Calculated properties

We ran r²SCAN on Li3Zr4F19 (P-1) and found that its energy offset between the first and second valence bands is 0.00 eV.
When TlIO3 (No. 160) is calculated with r²SCAN, the energy offset between the first and second valence bands is 0.70 eV.
We ran r2SCAN+rVV10 on C15H21NO2 (No. 2) and found that its energy offset between the first and second valence bands is 0.01 eV.
When SrN2H4 (No. 14) is calculated with r²SCAN, the energy offset between the first and second valence bands is 0.00 eV.
We ran r²SCAN on LaPa3N6 (P21/m) and found that its energy offset between the first and second valence bands is 0.00 eV.
We ran r2SCAN+rVV10 on Ca3Se2S (No. 164) and found that its energy offset between the first and second valence bands is 0.00 eV.
When ThK2I4Br2 (No. 12) is calculated with r2SCAN+rVV10, the energy offset between the first and second valence bands is 0.11 eV.
When KCu4AsS4 (P21) is calculated with r²SCAN, the energy offset between the first and second valence bands is 0.00 eV.